Calculations on InSiS3 (space group P1) with r²SCAN+rVV10 with independent particles and HSE06's gap, where absorption reaches 1 per μm (remark: by direct transitions alone, 0.07 eV above the indirect gap) yield a photon energy at α = 1 × 10⁴ cm⁻¹ of 3.60 eV. Calculations on Mg3HgSe4 (space group P-43m) with an independent-particle absorption spectrum (r²SCAN+rVV10, shifted to HSE06's gap) yield a photon energy at α = 1 × 10⁴ cm⁻¹ of 2.35 eV, a Δn(ω→0) in the IPA of 0.000, a polarization anisotropy of the absorption onset of 0.00 eV, a n(0) (IPA) of 2.30, an IPA optical dielectric constant of 5.29 and a theoretical blueshift of the optical absorption onset from the electronic band gap of 0.02 eV. Calculations on MgNi4O8 (space group R-3m) (gap: HSE06, wavelength: 589, thickness: 200) with r²SCAN+U with independent particles and HSE06's gap, where absorption reaches 1 per μm (remark: 0.57 eV above the gap) yield a photon energy at α = 1 × 10⁴ cm⁻¹ of 2.51 eV. Calculations on columbite copper niobate with r²SCAN+U with independent particles and r²SCAN+U's gap, where absorption reaches 1 per μm (remark: by direct transitions alone, 0.09 eV above the indirect gap) yield a photon energy at α = 1 × 10⁴ cm⁻¹ of 2.43 eV. Calculations on Mg4Te3Se (space group P-4m2) with r²SCAN with independent particles and G0W0's gap, where absorption reaches 1 per μm yield a photon energy at α = 1 × 10⁴ cm⁻¹ of 3.99 eV. Calculations on Mo$_2$CaO$_4$ (space group Fd$\bar{3}$m) with r²SCAN+U with independent particles and r²SCAN+U's gap, where absorption reaches 1 per μm (remark: by direct transitions alone, 0.64 eV above the indirect gap) yield a photon energy at α = 1 × 10⁴ cm⁻¹ of 3.67 eV. With r²SCAN with independent particles and r²SCAN's gap, where absorption reaches 1 per μm, we obtain for TiSr$_3$O$_5$ (space group I4/mcm) (gap: own, wavelength: 589, thickness: 500) (remark: 0.34 eV above the gap) a photon energy at α = 1 × 10⁴ cm⁻¹ of 3.81 eV. Calculations on Bi$_3$AsTe$_6$ (space group R3m) with r²SCAN with independent particles and HSE06's gap, where absorption reaches 1 per μm (remark: by direct transitions alone, 0.18 eV above the indirect gap) yield a photon energy at α = 1 × 10⁴ cm⁻¹ of 0.96 eV. Calculations on InSiTe$_3$ (space group P$\bar{3}$1m) with r²SCAN with independent particles and HSE06's gap, where absorption reaches 1 per μm (remark: by direct transitions alone, 0.71 eV above the indirect gap) yield a photon energy at α = 1 × 10⁴ cm⁻¹ of 1.50 eV. With r²SCAN with independent particles and HSE06's gap, where absorption reaches 1 per μm, we obtain for In$_3$CuSe$_5$ (space group P1) a photon energy at α = 1 × 10⁴ cm⁻¹ of 1.34 eV. With r²SCAN+rVV10 with independent particles and HSE06's gap, where absorption reaches 1 per μm, we obtain for Co$_3$C$_2$O$_{10}$Se$_2$ (space group C2/m) (gap: HSE06, wavelength: 193, thickness: 500) (remark: by direct transitions alone, 0.07 eV above the indirect gap) a photon energy at α = 1 × 10⁴ cm⁻¹ of 3.38 eV. With r²SCAN with independent particles and G0W0's gap, where absorption reaches 1 per μm, we obtain for orthorhombic Sr₂TmTaO₆ (space group Imm2) (gap: G0W0, wavelength: 193, thickness: 500) (remark: 0.37 eV above the gap) a photon energy at α = 1 × 10⁴ cm⁻¹ of 6.18 eV.